[DFT-LDA] Mg2SSe [#59], (010) surface plane, 21.3 Å thick: ionization energy = 5.04 eV